Computed values

Crystal & Symmetry & System & Functional & Result \\
\hline
CoPd$_{3}$ & P4/mmm, #123 & (001)-plane biaxial strain: -2% & CHGNet 0.3.0 (machine-learned potential) & softest optical mode frequency at q = 0 (negative if unstable) 61.77 1/cm \\
Sr5SeS3Te & Cm & - & PBEsol & softest optical mode frequency at q = 0 (negative if unstable) 64.14 1/cm; ε$_{∞}$ (isotropic average) 5.270; static refractive index n(0) averaged over directions 2.296 \\